r2SCAN+rVV10 predicts that HF on non-crystalline Al2O3 with 7.2 F per nm² (molecular adsorbate, areal density 0.90 nm⁻²) (remark: one small patch, and a learned potential made the glass; the surface is metastable, as it has a lower form; at best metastable, as a reacted form is lower in r2SCAN+rVV10; a bond of the surface opens) has a shortest F-Al bond length between adsorbate and surface of 1.91 Å, a H-bond distance (shortest), adsorbate F-H donor, H···F acceptor of 1.38 Å and a largest change in F-H bond length on adsorption of 0.105 Å.

RPBE gives the F2/RuAl(110) adsorption system with a bare substrate (coverage 1.00 per nm², reacted: split into 2 × F (on Al and Ru), 1 F-F bond opened) a shortest F-Al bond length between adsorbate and surface of 1.77 Å.

vdW-DF2 predicts that the ClF3/NiAl(110) adsorption system with a bare substrate (coverage 1.08 per nm², reacted: split into Cl (on Al and Ni) and 3 × F (on Al), 3 Cl-F bonds opened) has a shortest F-Al bond length between adsorbate and surface of 1.68 Å.

r2SCAN+rVV10 gives adsorbed F atom on the bare (10-10) surface of AlN (1.08/nm² coverage) a shortest F-Al bond length between adsorbate and surface of 1.66 Å.

rev-vdW-DF2 gives Al(C2H5)3F adsorbed on Al-terminated Al3Ti(110) a minimum adsorbate–surface F–Al distance of 1.83 Å, a d_max(Al-C) within the adsorbate of 2.04 Å, a max. C-C bond length (adsorbate) of 1.54 Å and an Al-F bond length of the adsorbed species of 1.89 Å.

rev-vdW-DF2 gives AlH(CH3)2F adsorbed on Al-terminated γ-TiAl(110) (remark: some starts fell apart, so it may be short-lived) a minimum adsorbate–surface F–Al distance of 1.85 Å, a minimum adsorbate–surface H–Al distance of 1.74 Å, an Al-C bond length of the adsorbed species of 1.96 Å, an Al-F bond length of the adsorbed species of 1.83 Å and an Al-H bond length of the adsorbed species of 1.72 Å.

rev-vdW-DF2 gives Al(CH3)3F adsorbed on Al-terminated Al3Ta(110) a minimum adsorbate–surface F–Al distance of 1.80 Å, a d_max(Al-C) within the adsorbate of 2.01 Å and an Al-F bond length of the adsorbed species of 1.91 Å.